Simulation summary

compound	symmetry	system	theory	result
Pb2TiSnO6	I4mm	uniaxial ε_[100] = +2%, ε_⊥ = 0	SevenNet-l3i5 (machine-learned potential)	energy relative to the unstrained cell 3.741 meV/atom; uniaxial stress, positive in tension 4.398 GPa
In2Ga3As5	I-4m2	+2.25% uniaxial strain along [110]	DFT-PBEsol	energy relative to the unstrained cell 2.449 meV/atom; uniaxial stress, positive in tension 1.455 GPa
w-BN	P63mc	+1.6% biaxial strain in the (10-10) plane, other dimensions held	revPBE	energy relative to the unstrained cell 9.662 meV/atom; mean in-plane stress, positive in tension 15.43 GPa
SiC7	P-43m	biaxial ε_∥ = +0.8%, (001) plane	DFT-PBEsol	energy relative to the unstrained cell 2.028 meV/atom; mean in-plane stress, positive in tension 6.347 GPa